Calculated properties

PBE gives the (110) CsCl-type HfCo surface (d$_{slab}$ = 13.4 Å) a surface energy γ of 1.69 J/m2.
r2SCAN predicts that the (010) TaNb$_{3}$AsP$_{3}$ surface (Cm) (d$_{slab}$ = 6.7 Å) (remark: doubtful: it includes the strain energy of another functional's geometry) has a surface energy γ of 2.61 J/m2.
PBE+D3(BJ) gives the (110) surface of chalcopyrite AgGaS2 (I-42d) (10.0 Å film) (remark: doubtful: it includes the strain energy of another functional's geometry) a surface energy γ of 0.65 J/m2.
MACE-MPA-0 (machine-learned potential) predicts that the (001) AgCu$_{2}$Sn surface (Cmcm) (d$_{slab}$ = 6.6 Å) has a surface energy γ of 0.72 J/m2.
PBE gives the (100) ordered NaCl$_{0.2}$Br$_{0.8}$ surface (I4/mmm) (d$_{slab}$ = 6.3 Å) a surface energy γ of 0.28 J/m2.
PET-OMat-S (machine-learned potential) gives the (110) SnGeSSe surface (Pmc2$_{1}$) (d$_{slab}$ = 5.8 Å) a surface energy γ of 0.08 J/m2.
PET-OMat-S (machine-learned potential) predicts that the (100) surface of PtNiGeSi (Pmn21) (7.1 Å film) has a surface energy γ of 1.33 J/m2.
r2SCAN predicts that the (001) surface of InScAl2O6 (P21/c) (5.1 Å film) has a surface energy γ of 1.13 J/m2.